[LDA] Ag2SiSeTe2 (Cmc2_1, no. 36) (remark: doubtful: the gap is so narrow that the bands may be inverted): average electron effective mass = 0.08 m_e
[r²SCAN+rVV10] ordered Ge2ZnO2Br1.5Cl0.5 (P1, no. 1): average electron effective mass = 0.50 m_e